Simulation summary

formula  symmetry  case  method  remark  E_ZPL (hole capture, initial charge 0) [eV]  lattice reorganization energy λ (h⁺ capture, initial q = 0) [eV]  mean phonon energy of the q → q + 1 hole-capture transition with q = 0 [meV]  lower limit of the Huang-Rhys parameter for hole capture at q = 0  classical energy barrier for hole capture by multiphonon emission at charge 0 [eV]  300 K emission peak width (FWHM) for capture of a VBM hole by the 0 charge state [eV]
ScAl7N8  Cm  Ce on Al's site, an ordered alloy, on the 2a site with 4 N neighbours at a mean 1.91 Å  r2SCAN with HSE06 band edges  not checked against measurements  2.83  0.60  79  7.6  2.07  0.54